## FeV2O6 [C2/c]
r2SCAN+U results
volume per atom: 13.6 A^3/atom